- 4H-SiC, starting from P63mc structure 1: PBEsol energy relative to the P3m1 structure -534.7 meV/atom